HSE06 with spin-orbit coupling where it matters, averaged at 300 K, over all directions predicts that MgSiP₂ (Pna2₁) has a mean hole mass in HSE06 of 0.59 mₑ.
r2SCAN predicts that Ni4GaSi7 (Cm) has a calculated band gap of 0.00 eV.